Computed values

compound	space group	system	theory	distance between the Al-O neighbours that the load stretches most (at 17.5% shear strain) [Å]	distance between the Al-O neighbours that the load stretches most (at 21% shear strain) [Å]	distance between the Al-O neighbours that the load stretches most (at 24.5% shear strain) [Å]
MgAl₂O₄	#227	spinel lattice, [11̄0] shear in the (111) plane, with all other stresses relaxed	DFT-r2SCAN	2.015	2.038	2.067